r2SCAN+rVV10 predicts that a C atom (in C8H22MoN4; bonded to 2 H and N, and to 3 W of the surface; one of 2 alike) of reacted Mo(NMe2)4 (split into C8H22MoN4 (on W) and 2 × H (on W)) on adsorbate-free W(110) (adsorbate coverage of 0.88 per nm²) (remark: other products may be lower) has a smallest bonded C–H distance of 1.11 Å, a longest C–H bond of 1.13 Å, a carbon–nitrogen bond length of 1.44 Å, a minimum C–W bond distance to the substrate of 2.31 Å, a max. C-W bond length (adsorbate-substrate) of 2.48 Å and a vertical offset Δz from the highest non-H atom of the pre-adsorption surface of 1.8 Å.